Computed values

RPBE gives B_i in Ni [Fm-3m] (FM, lowest-energy site, B coordinated by 6 Ni) a d_min(B-Ni) of 1.91 Å and a separation of the boron atom from the closest ideal B-neighboring nickel lattice site of 1.78 Å.